## reaction Ti(CH3)2Cp2* + H* → Ti(CH3)2(Cp)* + CpH* on Si/Ti-terminated C54-TiSi2(131) (axes a < b < c)
r2SCAN+rVV10//rev-vdW-DF2 results
remark: this method puts whole depositions too far uphill
ΔrE for separately adsorbed species: -1.38 eV